Computed values

1. Mn2Ge2Se3Te (Pm): LDA (VWN) density of states within about 0.2 eV of the Fermi level 0.321 states/eV per atom, spin polarisation near the Fermi level -12.49 %, largest spin moment on one atom 4.214 μB
2. Ba2ZrSnO6 (P4/mmm): PBEsol density 6.726 g/cm³, mean distance to the nearest neighbour 2.238 Å, lattice constant a 4.166 Å, lattice constant c 8.261 Å, mean distance from the Sn site to its 6 nearest neighbours 2.071 Å
3. ordered In$_{0.5}$Ga$_{0.5}$Se$_{0.5}$Te$_{0.5}$ (#127): MACE-MPA-0 (machine-learned potential) volume 29 Å³ per atom
4. Ga$_5$AlN$_6$ (#8), -3.6% uniaxial strain along [010], other dimensions held: HSE06@PBE calculated band gap 3.4 eV
5. In$_2$S$_2$Se (#164): rev-vdW-DF2 density of states within about 0.2 eV of the Fermi level 0.440 states/eV per atom
6. ordered Ge$_{0.5}$Si$_{0.5}$O$_2$ (#4), +0.8% uniaxial strain along [001]: RPBE+D3 calculated band gap 4.3 eV
7. Cu4In3AlO8 (C2/m), +0.75% biaxial strain in the (001) plane: vdW-DF-cx mean electron effective mass 0.46 electron masses
8. TiMo$_3$Al$_2$C$_2$ (#156): PBEsol formation energy -0.4 eV per atom
9. SnS$_2$, two-dimensional crystal, +3% biaxial strain in its plane: HSE06@PBE calculated smallest direct gap 2.651 eV
10. Ga3P2As (P3m1): PBEsol formation energy -0.4 eV per atom
11. AlB$_5$P$_6$ (#38), at 4 GPa: LDA density of states within about 0.4 eV of the Fermi level 0.105 states/eV per atom
12. Ag2Li2OI2 (I4/mmm): PBEsol+D3 volume 20 Å³ per atom
13. CuAu-ordered InGaSb2 (P-4m2): PBEsol volume 31 Å³ per atom
14. YInSc$_4$Al$_2$N$_8$ (#8), on the lattice of YInGa4Al2N8: RPBE calculated band gap 2.6 eV
15. Ta2HfW2C5 (C2/m): PBEsol volume 11 Å³ per atom
16. HfSn$_2$SiO$_8$ (#35): SevenNet-l3i5+D3(BJ) (machine-learned potential) volume 11 Å³ per atom